Simulation summary

When lithium on the cadmium site in monoclinic BiCdS<sub>2</sub>Br (C2/m, no. 12) (site 2c at 0 0 0.5, in the growth that favours it most) is calculated with r2SCAN with HSE06 band edges (remark: further charges may be stable), the formation energy at the VBM for charge state -1 is 1.64 eV.